DFT results

- short-circuited Mo(110)/wurtzite Al₀.₆₇Sc₀.₃₃N(0001)/Mo(110) capacitor, 8 cation planes thick, ordered alloy with zigzag chains of the rarer cation, bcc Mo strained to fit the film, abrupt single-domain model, with 2/3 N added for each outermost cation at its top interface, polarized toward the top interface, at the interface that the polarization points toward: r2SCAN+rVV10 (remark: not checked against measurements) number of contacts per unit area between film Al and electrode Mo atoms 3.6 per nm², shortest distance from a film aluminum atom to an electrode molybdenum atom 3.20 Å, average Al–Mo contact length (Al in the film, Mo in the electrode) 3.26 Å